We ran RPBE//rev-vdW-DF2 on the reaction Mo((CH3)3CN)2Cl2* + Al* → Mo((CH3)3CN)2Cl* + AlCl* on Mo(110) precovered with 14.3 Al per nm² (1.75 nm² cell) (remark: an adsorbed state may be short-lived; it may split as it lands) and found that its Ea relative to separately adsorbed reactants is 0.37 eV.
We ran r2SCAN+rVV10//rev-vdW-DF2 on the reaction Co(tmeda)Cl2* + Si* → Co(tmeda)Cl* + SiCl* on Co(0001) (tmeda: tetramethylethylenediamine) (remark: the same calculation in rev-vdW-DF2 missed its lab check; a bond is so stretched that an adsorbate may be little more than its pieces; close to its periodic image, so may depend on the cell's size; only an estimate, as no saddle converged; further bonds break past the saddle) and found that its Ea relative to separately adsorbed reactants is 0.67 eV.
We ran r2SCAN+rVV10//rev-vdW-DF2 on the reaction Al(CH3)3I* + Cu* → Al(CH3)2I* + Cu(CH3)* on Al/Cu-terminated η2-CuAl(001) (axes b < c < a) (remark: the same calculation in rev-vdW-DF2 missed its lab check; the barrier may be too low, as DFT didn't follow the whole path) and found that its Ea relative to separately adsorbed reactants is 0.29 eV.
When the reaction Ir(EtCp)(cod)* + O* → Ir(cyclo[C(CHCH3)CHCHCHCH])(cod)* + OH* on Ir(211) (cod: 1,5-cyclooctadiene) is calculated with r2SCAN+rVV10//rev-vdW-DF2 (remark: the same calculation in rev-vdW-DF2 missed its lab check; an adsorbate's ring lies on the surface, and has nearly left its metal; a lower path, on which other bonds change too, may exist; the barrier may be far too high, as the path may not begin at the reactant's lowest pose), the Ea relative to separately adsorbed reactants is 2.00 eV.
We ran RPBE//rev-vdW-DF2 on the reaction CuCl* + H* → Cu* + HCl* on Al-terminated θ-CuAl2(001) precovered with 19.2 H per nm² (surface cell area 1.46 nm²) (remark: the surface itself rearranges; the layer rearranges into a higher form than its reference, and a lower one may exist) and found that its Ea relative to separately adsorbed reactants is 2.26 eV and its reverse activation barrier from the separately adsorbed products is 1.46 eV.
We ran r2SCAN+rVV10//rev-vdW-DF2 on the conversion of adsorbed cod and O into adsorbed cyclo[CH2CH2CHCHCH2CHCHCH] and OH on Rh(100) (cod: 1,5-cyclooctadiene) (remark: the same calculation in rev-vdW-DF2 missed its lab check; a lower path, on which other bonds change too, may exist) and found that its Ea relative to separately adsorbed reactants is 1.21 eV.
When cyclo[CCHCH2CHCCHCH2CH]_ad + O_ad → cyclo[CCCH2CHCCHCH2CH]_ad + OH_ad on the (111) surface of Pt is calculated with RPBE//rev-vdW-DF2, the Ea relative to separately adsorbed reactants is 1.51 eV.
We ran r2SCAN+rVV10//rev-vdW-DF2 on the reaction Ru(dmpd)2* + H* → Ru(dmpd)* + Hdmpd* on Ru(10-11) (Hdmpd: 2,4-dimethyl-1,3-pentadiene, dmpd: 2,4-dimethylpentadienyl) (remark: the same calculation in rev-vdW-DF2 missed its lab check; the path may rise further; a lower path, on which other bonds change too, may exist; only an estimate, as no saddle converged) and found that its Ea relative to separately adsorbed reactants is 0.30 eV.